Computed values

GGA-PBEsol gives Cs₂YbBrCl₃ in Cmme a volume per atom of 35.6 Å³/atom. SOGGA11 gives Zr₂FeAl₃ in P6₃/mmc (remark: not the ground state) an E_f of -0.50 eV per atom.